Fe7Ni [Im-3m]; r2SCAN; principal plasma energy ratio ħω_p,mid/ħω_p,max 1; planar-surface αs 37 %; visible light transmittance of a film 10 nm thick 24 %; localized surface plasmon resonance quality factor −ε1/ε2 at 633 nm 0.19; optical reflectivity at a wavelength of 633 nm 57 %; reflectance contrast between polarisations at 633 nm 0 points